Calculated properties

Ca2Al2O5 [Ima2], at 8 GPa; DFT-HSE06; theoretical band gap: 5.53 eV
pyrite platinum diphosphide; DFT-r2SCAN; shear modulus (Hill average): 133.4 GPa; Young's modulus (Hill average): 325.2 GPa; elastic constant C11: 437.9 GPa; elastic constant C12: 70.04 GPa; elastic constant C44: 107.4 GPa